HSE06 run on Nb4V2Si5 (Ibam, no. 72), r2SCAN-relaxed structure, c < a < b finished: Sharvin conductance per unit area through the (111) plane = 0.424 ×10¹⁵ S/m²